DFT results

Q: What does r²SCAN+rVV10 give for the SnTe2S6 (20-1) surface in C2/m, monoclinic (terminated by 2 S over S)?
A: The surface energy is 0.1 J/m^2.

Task: estimate the r²SCAN with HSE06 band edges result for Mg on Zn's site in MgZn2S3 in Imm2 (in the growth that favours it most).
Answer: energy of defect formation with the Fermi level at the gap centre 0.08 eV

Task: estimate the r²SCAN result for a randomly substituted solid solution of Cu2Hg0.75Fe0.25GeS4 in I-42m, tetragonal.
Answer: mean Hg–S NN distance 2.56 angstrom and mean Fe–S NN distance 2.34 angstrom

Task: estimate the r²SCAN+rVV10 with HSE06 band edges result for Se vacancy in AgAlSiSe4 in I-4.
Answer: ZPL (h⁺ capture at q = -1) 1.82 eV, reorganization energy for hole capture by the q = -1 defect 0.31 eV, mean phonon energy E_ph for capture of a hole by the -1 charge state 27 meV, classical NMP hole-capture barrier (initial charge state -1) 1.81 eV, peak photon energy emitted if hole capture by the -1 charge state is radiative 1.51 eV and emission FWHM at 300 K for hole capture in charge state -1 0.31 eV

Task: estimate the r²SCAN with HSE06 band edges result for Zn_{Ge} in diamond-cubic Ge in Fd-3m, cubic (at the chemical potential limit most favorable to the defect) (remark: further charges may be stable).
Answer: energy of defect formation with the Fermi level at the gap centre 0.67 eV

Task: estimate the HSE06 result for the K2Sn(NH2)6 (11-20) surface in R-3, rhombohedral (terminated by H over H, H, N, H, H, 2 N and H, from the bulk band edges).
Answer: IP 5.4 eV

Task: estimate the r²SCAN result for the H_{i}-B_{Ge} associate in zinc blende SiGe in F-43m, cubic (ordered alloy structure).
Answer: binding energy E_b for (B_{Ge}-H_{i})^{0} from B_{Ge}^{-} + H_{i}^{+} (positive if bound) 0.80 eV and binding energy E_b for (B_{Ge}-H_{i})^{2-} from B_{Ge}^{-} + H_{i}^{-} (positive if bound) -0.13 eV

Q: What does r²SCAN give for the NiRu3Al4 (011) surface in Pmmm, orthorhombic (terminated by a half-occupied layer of NiAl over RuAl)?
A: The average surface energy of the two slab faces is 2.72 J/m^2 and the average isotropic surface stress (positive = tensile) is 1.5 N/m.

Task: estimate the r²SCAN result for the AuCu3-type YIn3 (100) surface in Pm-3m, cubic (terminated by 2 In over YIn and, on the other side, terminated by YIn over 2 In).
Answer: average surface energy of the two slab faces 0.86 J/m^2 and average isotropic surface stress (positive = tensile) 1.8 N/m

Task: estimate the HSE06 result for the Te2Se (11-20) surface in R3m, rhombohedral (terminated by a half-occupied layer of Te2Se over Te2Se, from the bulk band edges).
Answer: electron affinity 4.7 eV

Task: estimate the r²SCAN result for the La3AgSiS7 (10-10) surface in P63, hexagonal (terminated by S over S and La, from the bulk band edges).
Answer: IP 5.9 eV

Q: What does HSE06 give for the Vac_{O}-Mg_{Hf} associate in HfZrO4 in Pc, monoclinic (ordered alloy structure) (remark: the host may rearrange around Mg_Hf–v_O(+2); a lower state of Mg_Hf–v_O(+2) may be missing; shallow levels aren't counted)?
A: The maximum stable charge is 2 e.